According to DFT-HSE06, Li<sub>2</sub>MnSiSe<sub>4</sub> (No. 82) has a calculated bandgap of 3.42 eV.
At the HSE06+D3 level, HfSn<sub>2</sub>PtSe<sub>8</sub> (No. 10) shows a calculated bandgap of 0.98 eV.
According to DFT-HSE06, MnFe<sub>2</sub>SiGe (No. 6) has a calculated bandgap of 0.00 eV.
At the HSE06+D3 level, C2H8Cl2N4Te2Zn (P-1) shows a calculated bandgap of 3.75 eV.